Computed values

crystal	symmetry	functional	nearest neighbours (Ba–Ba) [Å]	nearest neighbours (Ba–Ca) [Å]	nearest neighbours (Ba–Sr) [Å]
ordered Ba0.75Sr0.05Ca0.2	P4/mmm, #123	r2SCAN	4.23	4.24	4.36